Calculated properties

rhombohedral SiC(11-20) surface in R3m, 7.7 Å thick | Tersoff (force field) | surface formation energy: 2.32 J m-2 [measured: SiC (phase not stated): mean surface energy 2.8 J/m² (ceramic)]
HfZrO4 in I41/a, (110) surface, 3.6 Å film | RPBE (remark: doubtful: it includes the strain energy of another functional's geometry) | surface formation energy: 0.60 J m-2